Calculated properties

GGA-PBEsol predicts that delafossite GaCuO2 has a mean electron effective mass of 0.47 m_e.
GGA-PBEsol gives SrLiCuO2 (strontium lithium copper oxide) (No. 74) (1:1 superlattice) (remark: doubtful: two programs disagree under PBEsol) a mean electron effective mass of 1.04 m_e.